1. Ba2LaCu3O7 in Pmmm, +3% biaxial strain in the (001) plane, other dimensions held: PBE average distance from each atom to its closest neighbor 2.177 angstrom, distance from copper to the closest atom in its first coordination shell 1.875 angstrom, maximum distance from Cu to its first-shell neighbors 2.235 angstrom